Computed values

Task: estimate the r2SCAN result for platinum (No. 225).
Answer: near-Fermi-level density of states (DOS, window half-width ≈ 0.2 eV) 1.790 states/eV per atom, avg. Fermi velocity vF 4.207 10⁵ m/s, G_VRH 48.45 GPa, E_VRH 137.0 GPa, C11 318.1 GPa and C12 239.5 GPa
As measured, it has a shear modulus of 60.8 GPa (293 K), a Young's modulus of 172 GPa (293 K), a C11 of 346.7 GPa (fcc, 298 K) and a C12 of 251 GPa (cubic, single crystal, 298 K).

Task: estimate the LDA result for TaNbSe5 (No. 107).
Answer: near-Fermi-level density of states (DOS, window half-width ≈ 0.2 eV) 0.506 states/eV per atom